{"compound": "NH2 adsorbed on AlN(10-10), with one NH2 on each top Al and one H on each top N", "system": "coverage 1.08 per nm², intact", "method": "r2SCAN+rVV10", "remark": "not checked against measurements", "adsorption energy (negative if bound) [eV]": -0.38}
{"compound": "α-Al2O3", "space_group": "R-3c", "system": "C on Al's site next to F on O's site, charge +3, spin 1/2, about C1 symmetry, nucleus: Al with 5 O at 1.80 to 1.92 Å, 1.9 Å from the atom with the most spin", "method": "DFT-HSE06", "remark": "the isotropic part lacks core polarization", "principal ²⁷Al hyperfine value (smallest in size) [MHz]": -15.4, "principal ²⁷Al hyperfine value (middle in size) [MHz]": -18.6, "principal ²⁷Al hyperfine value (largest in size) [MHz]": -18.8}
{"compound": "the fifth intermediate in the aqueous cleavage of the B-N bond of B(NH2)2-NHB(NH2)2 (a cluster model of boron nitride) by acid hydrolysis with H3O⁺", "system": "3 further explicit waters, etchant at 1 mol/L, associative path; at this point: adduct", "method": "B3LYP-D4/C-PCM", "B-N distance (bond to the leaving group) [Å]": 1.622, "B-O distance (new bond) [Å]": 1.427, "angle between the new bond and the bond to the leaving group [degrees]": 111}
{"compound": "reactant complex of the gas-phase ligand exchange WH2Cp2 + BCl3 → WHCp2Cl + BHCl2", "system": "singlet state", "method": "ωB97X-D3(BJ)", "B-H distance (bond that the reaction forms) [Å]": 1.32, "B-H Mayer bond order (bond that the reaction forms)": 0.45}
{"compound": "interstitial-type H defect near the interface of a monoclinic ZrO2(001) layer on non-crystalline SiO2", "system": "d = 0.1 Å from interface 1 into a-SiO2, bonding: 1 O (q = +1), 1 Si + 1 Zr (q = -1)", "method": "HISS", "remark": "one site in one model; a metastable level in HSE06; the H stays a proton, with its electrons on the stack's own atoms; a charge may be bound only by the small cell; the same calculation in HSE06 missed its lab check", "transition level above valence band of monoclinic ZrO2 (+1/0) [eV]": 5.99, "transition level above valence band of monoclinic ZrO2 (0/-1) [eV]": 4.38}
{"compound": "a free-standing (-111) film of 6 cation layers cut from monoclinic (P21/c) ZrO2", "system": "bare, doped with 2 Sm for Zr and 1 O vacancy per 44 Å² cell, dopants in the second cation layer", "method": "PBEsol on r2SCAN+rVV10 geometries", "remark": "not checked against measurements; includes a move of the O vacancy to the surface", "solution energy (taking up bixbyite Sm2O3 and giving off monoclinic ZrO2) [eV per Sm]": 0.172, "change on doping in the vacuum-level step (face near the dopants minus far face) [eV]": -0.26}
{"compound": "GaAlSb2", "space_group": "P-4m2, #115", "system": "S at the Sb position, ordered alloy", "method": "r2SCAN+rVV10 with HSE06 band edges", "remark": "this method missed its lab check", "highest stable charge [e]": 1, "lowest stable charge [e]": 0.00}
{"compound": "(101) face of α-cristobalite (SiO2) bearing 4.9 single silanols (≡Si–OH) per square nanometre", "system": "reaction La-O-H* + Ti(OMe)4 → La-O-Ti(OMe)3* + MeOH (next cycle's ligand exchange; following O-H* + LaCp3 → O-La(C5H5)2* + CpH and then O-La(C5H5)2* + H2O → O-La(C5H5)(OH)* + CpH and then O-La(C5H5)(OH)* + H2O → O-La(OH)2* + CpH; the grafted La is bonded to two O and two OH of the surface), in-plane supercell area of 1.63 nm²", "method": "transition-state theory on RPBE//r2SCAN+rVV10", "remark": "r2SCAN+rVV10 missed its lab check on barriers; the starting surface has a lower form", "log10 of the rate constant of crossing the barrier in s⁻¹ (from the adsorbed state, 100 °C)": 7.0, "log10 of the rate constant of crossing the barrier in s⁻¹ (from the adsorbed state, 200 °C)": 8.2, "log10 of the rate constant of crossing the barrier in s⁻¹ (from the adsorbed state, 300 °C)": 9.0, "log10 of the rate constant of crossing the barrier in s⁻¹ (from the adsorbed state, 400 °C)": 9.5}